Calculated properties

amorphous InGaZnO4 (cooled at 3 K/ps), O atom (neighbours Ga at 1.95 Å (which has 4 O), Ga at 2.00 Å (4 O), In at 2.07 Å (4 O), Zn at 2.11 Å (5 O); 2.44 Å from the defect) at an O vacancy (charge +2; the missing O was bonded to 2 In, 1 Ga and 1 Zn; nearest metals Zn at 2.0 Å, In at 2.4 Å, Ga at 2.6 Å, In at 2.8 Å and Zn at 3.2 Å), 1 eV broadening, energy scale calibrated to ZnO's measured peak
functional: r²SCAN with a full core hole
remark: not checked against measurements; a learned potential made the glass
X-ray absorption cross-section σ at O K-edge peak 1 of 2: 1.07 Mb
maximum cross-section σ_max of O K-edge absorption peak 2 of 2: 0.55 Mb